Simulation summary

[HSE] CrCdInF6 [No. 149]: theoretical band gap = 4.27 eV
[r2SCAN+D3(BJ)] I2BrF [No. 12]: theoretical band gap = 1.08 eV
[TM] MgIn2SnN4 [I-42m]: theoretical band gap = 0.32 eV
[BLYP] Ti3Au2NiGaAl2 [No. 38]: theoretical band gap = 0.00 eV
[mTASK] Ca6S5Se [No. 12], at 6 GPa (remark: doubtful: the run may have ended in a false, metastable or unconverged electronic or spin state): theoretical band gap = 3.84 eV
[HSE] Cu3AsSe4 [I-42m], +1.6% uniaxial strain along [001] (remark: doubtful): theoretical band gap = 0.37 eV; vs lab value: unstrained Cu3AsSe4 (I-42m): band gap = 0.88 eV (298 K)
[GW (G₀W₀@HSE06)] K2Mg3GeP4 [No. 21]: theoretical band gap = 2.14 eV
[M05] AlBN2 [Pmc21], at 4 GPa: theoretical band gap = 6.52 eV
[HSEsol] Mg3ZnO4 [No. 221]: theoretical band gap = 4.07 eV
[HISS] RbAuH2I4 [No. 23]: theoretical band gap = 3.64 eV
[rSCAN] Ga3PAsSb [Imm2], on the lattice of Al3PAsSb: theoretical band gap = 0.57 eV
[PBEsol+DMFT] RuZn3 [No. 47]: theoretical band gap = 0.00 eV